Crystal & Space group & Case & Method & Remark & Result \\
\hline
iridium & Fm$\bar{3}$m & freestanding (100) thin film (t = 1.16 nm), 6 monolayers, 300 K, transport along [001] & PBEsol + non-self-consistent spin-orbit coupling on rescaled r2SCAN geometries & not checked against measurements & Sharvin conductance per width G$_{Sh}$/W at a Fermi-level offset of -0.2 eV 22.8 G₀/nm; Sharvin conductance per width G$_{Sh}$/W at a Fermi-level offset of -0.1 eV 22.5 G₀/nm; Sharvin conductance per width G$_{Sh}$/W at a Fermi-level offset of +0.1 eV 22.6 G₀/nm; Sharvin conductance per width G$_{Sh}$/W at a Fermi-level offset of +0.2 eV 22.2 G₀/nm \\
amorphous In-Ga-Zn oxide (In:Ga:Zn = 2:1:2) & - & O atom (neighbours Ga at 1.81 Å (which has 4 O), Ga at 1.85 Å (4 O), Zn at 1.95 Å (4 O)), defect-free, quenched sample 1, 1 eV broadening, energy scale calibrated to ZnO's measured peak & r2SCAN with a full core hole & such values missed their lab check; a learned potential made the glass & onset energy of the oxygen K-edge NEXAFS spectrum at the 0.25 Mb level 532.82 eV; intensity-weighted mean energy of the O K-edge absorption (528–548 eV) 538.91 eV; position of the 1st of 3 absorption peaks at the O K edge 534.6 eV; energy position of oxygen K-edge XANES peak 2 of 3 536.7 eV; O K-edge photoabsorption peak location (no. 3 of 3) 543.3 eV \\
CoCp(CO)2 adsorbed on Si(100)-(2×1), with one NH2 and one H on each dimer, and every NH2 on the same side of the row & - & molecular adsorbate, areal density 0.85 nm⁻² & rev-vdW-DF2//r2SCAN+rVV10 & not checked against measurements & ΔE$_{ads}$ (negative means binding) -0.54 eV \\
amorphous InGaZnO4 of low density (5.53 g/cm³) & - & O atom (bonded to 2 In and 1 Zn; 3.09 Å from the defect) at an O vacancy holding one H (charge +1; as H on metal; the missing O was bonded to 4 In; nearest metals In at 2.2 Å, In at 2.3 Å, In at 2.5 Å, In at 2.5 Å and Ga at 3.5 Å) & LAK on r2SCAN geometries & such values missed their lab check; a learned potential made the glass & ¹⁷O QCC (C_Q) 4.78 MHz \\
cubic zinc-blende AlN with 4.17% of the cations substituted by Be and 4.17% by Hf & - & zero stress, one Al$_{44}$Be$_{2}$Hf$_{2}$N$_{48}$ special quasirandom structure (SQS) & GGA-PBEsol & not checked against measurements & unit-cell edge length a 4.386 Å \\
rhodium & Fm$\bar{3}$m & under equibiaxial tensile strain in the (111) plane, relaxed along the normal & RPBE & - & in-plane Cauchy stress (σ$_{1}$ + σ$_{2}$)/2 under 0.8% biaxial strain 4.03 GPa; in-plane Cauchy stress (σ$_{1}$ + σ$_{2}$)/2 under 2% biaxial strain 9.33 GPa; in-plane Cauchy stress (σ$_{1}$ + σ$_{2}$)/2 under 4% biaxial strain 16.5 GPa; in-plane Cauchy stress (σ$_{1}$ + σ$_{2}$)/2 under 6% biaxial strain 21.6 GPa; in-plane Cauchy stress (σ$_{1}$ + σ$_{2}$)/2 under 8% biaxial strain 25.2 GPa \\
Si$_{4}$O$_{5}$N$_{2}$ on Si(001) & - & Si dangling bond (backed by three Si, a centre of the Pb family) with added H near the interface, 0.9 Å on the silicon side of interface no. 1 & r²SCAN & one site in one model; this method missed its lab check & r(Si-H) at charge 0 1.499 Å; harmonic Si-H stretch wavenumber, charge state 0 2130 1/cm; anharmonic Si-H stretch LVM frequency, charge state 0 2059 1/cm; harmonic ν(Si-D) at q = 0 1532 1/cm; anharmonic fundamental Si–²H stretch wavenumber, charge state 0 1496 1/cm \\
amorphous SiBCN with 8 at.% H (Si$_{28}$B$_{24}$N$_{54}$C$_{8}$H$_{10}$ model) & - & reaction Si-C + H2 → Si-H + H-C of one molecule with one Si-C bond, single site selected for low E$_{TS}$, d(Si–C) = 1.82 Å, attacked Si bonded to 3 N + 1 C, leaving C to 1 B + 2 Si at θ = 106°, 133° from this bond & rev-vdW-DF2 on r2SCAN+rVV10 geometries & barely checked against measurements; the glass is a bond-switching model; other bonds change too; this glass's gap and easiest reactions may be those of defects; probably about 0.2 eV too low, to judge by coupled cluster on molecules; the attacked bond doesn't fully break & reaction barrier measured from the molecule's most stable state beside the bond 1.55 eV \\
clean Ge(001)-2×1 with −1.5% in-plane biaxial strain & - & reaction SiH4(g) → SiH3* + H* (dissociative adsorption) at the two atoms of one dimer (bare Ge and bare Ge), 2.48 nm² simulation cell & transition-state theory on r2SCAN+rVV10 & this method missed its lab check on barriers & common logarithm of the barrier-crossing frequency per free site, in s⁻¹, from the gas at 1 Torr and 300 °C 1.0; common logarithm of the barrier-crossing frequency per free site, in s⁻¹, from the gas at 1 Torr and 400 °C 1.3; common logarithm of the barrier-crossing frequency per free site, in s⁻¹, from the gas at 1 Torr and 500 °C 1.6; log k (base 10, s⁻¹) referenced to the adsorbed state, T = 300 °C 7.6; log k (base 10, s⁻¹) referenced to the adsorbed state, T = 400 °C 8.3; log k (base 10, s⁻¹) referenced to the adsorbed state, T = 500 °C 8.8 \\
SrF2(111) & - & reaction Sr* + F* + C2H6(g) → Sr(C2H5)* + HF(g) at a top Sr atom (originally bonded to 7 F), 1.29 nm² cell & HSE06-D3(BJ)//r2SCAN+rVV10 & not checked against measurements & reaction energy of the ligand's uptake 3.16 eV \\
Cl at the coincidence interface of Mo(110) with β-Si3N4(0001) & - & one solute atom per 1.05 nm², matched at 15:2 surface cells, rotated by 19.5°, Si3N4 strained by 3.6% and 1.5% & r²SCAN & not checked against measurements; an idealized interface, with no sites tried inside the Si3N4; the fracture surfaces are metastable; includes a transfer of charge that parted faces wouldn't have & free-surface segregation energy of a solute from a substitutional site in bulk Mo to the Si$_{3}$N$_{4}$ fracture surface (negative if bound) -6.20 eV \\
gas-phase dissociative ionization e⁻ + SnCl3(SMe) → SnCl2(SMe) + Cl⁺ + 2 e⁻ & - & - & ωB97M-V//ωB97X-D3(BJ) & not checked against measurements & minimum energy thermochemically required for the reaction at 0 K 16.58 eV \\
interstitial Ag in amorphous Na$_{2}$Si$_{2}$O$_{5}$ & - & total cell charge -1, mean over cells of the lowest-energy site & r²SCAN & a learned potential made the glass & Bader charge of Ag -0.57 e; total magnetic moment 0 Bohr magnetons \\
HfZrO4 & Pc & Rh on Hf's site, polar orthorhombic phase, Hf and Zr in alternate (001) planes, charge -1 & r²SCAN & such values missed their lab check, which had only other elements; the frozen core may make Hf's shifts 10 to 20% too large & Hf 4f XPS binding energy shift from the pristine host (initial-state approximation, one atom 3.4 Å away from the defect center) -0.11 eV; Hf 4f XPS binding energy shift from the pristine host (initial-state approximation, one atom 3.6 Å away from the defect center) -0.16 eV; Hf 4f XPS binding energy shift from the pristine host (initial-state approximation, one atom 3.8 Å away from the defect center) -0.37 eV \\
Co + Br dissociation channel of the isolated CoBr molecule & - & - & PBE0-D3(BJ)//ωB97X-D3(BJ) & not checked against measurements; the double hybrid and the other functionals disagree & bond cleavage energy at 0 K 3.39 eV \\
reaction cyclo[CH(SiH)CHCHCHCH]* → cyclo[CH(Si)CHCHCHCH]* + H* on Si-terminated hexagonal MoSi2(10-11) & - & - & r2SCAN+rVV10//rev-vdW-DF2 & the same calculation in rev-vdW-DF2 missed its lab check & reaction barrier measured from the adsorbed reactant 0.14 eV \\
methylated a-SiO$_{2}$ representing SiOCH, with surface densities of 2.8 nm⁻² for Si-CH$_{3}$ and 1.4 nm⁻² for OH & - & (diethylamino)trimethylsilane adsorbed, A = 1.45 nm², P = 10 Pa & transition-state theory on rev-vdW-DF2//r2SCAN+rVV10 & not checked against measurements; one patch of a glass that a learned potential made; the slab may have a lower form & common logarithm of the fraction of sites occupied by the intact molecule at equilibrium at 250 °C, disregarding reactions -7.6 \\
Sc_Al at the 180° (10$\bar{1}$0) domain wall in wurtzite AlN & - & zigzag inversion domain boundary (IDB*), charge state q = 0, one defect per 93 Å² of wall, planar wall motion & r2SCAN+rVV10 & not checked against measurements & energy barrier for the DW to step through the point defect, easy direction of motion 3.077 eV; barrier to the wall stepping through the defect in the less favourable direction 3.199 eV; overall activation energy for the domain wall to cross the defect, easier direction 3.190 eV; ΔE$_{barrier}$ for the DW to pass the defect, overall, harder direction 3.203 eV; domain-wall motion barrier without the defect, for the same wall area 3.109 eV \\
dissociation of adsorbed MoNI into adsorbed MoI and N on Mo/N-terminated β-Mo$_{2}$N(001) & - & - & optB88-vdW//rev-vdW-DF2 & the same calculation in rev-vdW-DF2 missed its lab check; the barrier may be far too high, as the path may not begin at the reactant's lowest pose & reaction barrier measured from the adsorbed reactant 1.22 eV \\
Ti–Y pair (neutral atoms, isolated) & - & vs. E$_{cm}$, classical scattering on the repulsive part of V(r), lowest state found & scalar-relativistic ωB97M-V & not checked against measurements & transport cross-section σ$_{tr}$ at E = 100 eV 4.02 Å²; transport cross-section σ$_{tr}$ at E = 300 eV 2.47 Å²; transport cross-section σ$_{tr}$ at E = 1000 eV 1.30 Å²; transport cross-section σ$_{tr}$ at E = 3000 eV 0.637 Å² \\
fluorosilicate glass (SiOF) with 7% F (modelled as Si36F8O68) & - & one NO molecule, at one cell's lowest site, centred 2.95 Å from the nearest atom of the undisturbed glass, closest contact N to O 2.88 Å & rev-vdW-DF2 on r2SCAN+rVV10 geometries & not checked against measurements; the glass is a bond-switching model; the search can miss sites where the gas takes an electron or reacts & incorporation energy E$_{inc}$ (free-gas reference, negative means bound) -0.26 eV \\
Sn-doped tetragonal ZrO$_{2}$ (P42/nmc) with 3.12% of the cation sites substituted & - & zero stress, one Zr$_{31}$SnO$_{64}$ special quasirandom structure (SQS) & r2SCAN+rVV10 & - & mass per unit volume 6.128 g/cm^3; effective frequency of the polar phonons 203 1/cm \\
Ir6 cluster on freestanding monolayer MoS$_{2}$ with one in 16 top S atoms missing & - & lowest total energy among the structures sampled, no cluster-surface reaction & GGA-PBEsol & the same calculation in r2SCAN+rVV10 missed its lab check; each separated part has a vacancy of its own; rests on an intact structure that is metastable against reacting with the surface & binding energy of one atom to the rest of the adsorbed cluster, relative to an isolated adatom (positive if bound) -0.05 eV \\
gas-phase reaction e + GeOF$_{2}$ → GeOF + F⁺ + 2e & - & - & ωB97M-V//ωB97X-D3(BJ) & not checked against measurements & minimum energy thermochemically required for the reaction at 0 K 21.86 eV \\